{"compound": "t-HfO2 (001) slab in vacuum (P42/nmc, 6 cation layers)", "system": "indexed with a = 3.6 Å, b = 3.6 Å, c = 5.2 Å, coverage of 1 H2O per 25 Å² on each surface", "method": "HSE06 on r2SCAN+rVV10 geometries", "remark": "the same calculation in r2SCAN+rVV10 missed its lab check; the film left that phase as it relaxed, and what it became depends on the search", "total-energy change on adsorption per H2O added to the pristine slab (negative if stabilizing) [eV]": -1.945}
{"compound": "t-Hf0.5Zr0.5O2 (100) slab in vacuum (P42/nmc, 8 cation layers)", "system": "indexed using lattice parameters 3.6, 3.6 and 5.2 Å, Hf planes alternating with Zr planes, 3 O-to-NH exchange(s) per 37 Å² on each of the two surfaces", "method": "HSE06 on r2SCAN+rVV10 geometries", "remark": "not checked against measurements; it may have no barrier to the lower form; rough, as the bare film leaves this phase; only metastable", "reaction energy ΔE per replacement of O with NH on the pristine film, consuming NH3 and releasing H2O (negative if favourable) [eV]": 1.110}
{"compound": "isolated slab with 6 metal-atom layers built from bulk ferroelectric Pca21 ZrO2 in the (001) orientation", "system": "polarized along c, with NH2⁻ and H⁺ bound to the positive and negative surfaces respectively, each at a coverage of 1 per 27 Å²", "method": "LDA on r2SCAN+rVV10 geometries", "remark": "not checked against measurements; rough, as the bare film leaves this phase", "ΔE_rxn per pair of charges added to the faces (clean-slab reference, NH3 consumed, exothermic if negative) [eV]": -1.681}